Within r²SCAN, Sr2GeN2 (Cmce) is found to have a rigidity modulus of 38.2 GPa and a tensile modulus of 96 GPa.
Bi5O7I (Ibca) was studied in r²SCAN, where its heat of formation equals -1.27 eV/atom.
Within r²SCAN, a (10-12)-oriented surface of Ba2Ge5Si3O18 (P-6) is found to have a γ_surf of 1.18 J/m2.
A (221)-oriented surface of NaMg4Sn2 (P42/mnm) was studied in r²SCAN, where its γ_surf equals 0.65 J/m2.